Computed values

| Crystal | Symmetry | Method | Remark | Energy of mixing from Li2S and Li2Se in the Fm-3m structure [meV/atom] |
|---|---|---|---|---|
| ordered Li2Se0.25S0.75 | Pm-3m, no. 221 | revPBE | doubtful: it includes the strain energy of another functional's geometry | 5.270 |
| ordered Li2Se0.5S0.5 | P4/mmm, no. 123 | HSE06+D3(BJ) | doubtful: it includes the strain energy of another functional's geometry | 6.698 |